At the GGA-PBEsol level, triclinic Ru$_3$As$_7$P$_5$ in P1 (ε_[010] = +2%, uniaxial) shows a softest optical mode frequency at q = 0 (negative if unstable) of 116.0 1/cm.

At the LDA level, tetragonal ordered In$_{0.5}$Al$_{0.5}$Ge in P4/mmm shows a softest optical mode frequency at q = 0 (negative if unstable) of 57.78 1/cm.

According to PET-OMat-S (machine-learned potential), TiNi6In in P4/mmm has a softest optical mode frequency at q = 0 (negative if unstable) of 114.7 1/cm.

At the LDA level, PbCdSn2Sb4 in I-4 shows a softest optical mode frequency at q = 0 (negative if unstable) of 20.33 1/cm.